Computed values

Calculations on vacancy-compensated Ge-doped zinc-blende GaN (Ge on 6.25% and vacancies on 2.08% of cation sites) (stress-free, one quasi-random Ga44Ge3N48 cell) with PBEsol (remark: the same calculation in HSE06 missed its lab check) yield a computed bandgap (counting any defect levels) of 0.72 eV.
Calculations on HF2⁻-induced Si–C bond scission in SiF3–CH3 (low-k OSG cluster model) in aqueous solution (1 further explicit water, etchant at 1 mol/L, associative path) with DLPNO-CCSD(T)/CBS//B3LYP-D4 plus ωB97M-V/SMD solvation (remark: this method missed its lab check; the change with temperature is unreliable; B3LYP-D4 and ωB97M-V disagree, so the saddle may be misplaced; with so few waters the separated reactants lie too high, so the etchant seems too reactive) yield a log₁₀(k_TST/s⁻¹) per bond (80 °C, [etchant] = 1 M) of -8.4.
With scalar-relativistic ωB97M-V, we obtain for an isolated pair of neutral Sc and Sn atoms (lowest electronic state found, relative to the separate atoms) (remark: not checked against measurements) an interaction energy at a separation of 2 Å of 2.269 eV, an interaction energy at a separation of 2.2 Å of 0.448 eV and an interaction energy at a separation of 2.4 Å of -0.744 eV.
With optB88-vdW//rev-vdW-DF2, we obtain for CHNH_ad → CNH_ad + H_ad on Al-terminated γ-TiAl (110) (remark: the same calculation in rev-vdW-DF2 missed its lab check) an energy barrier for the surface reaction from the adsorbed initial state of 0.29 eV.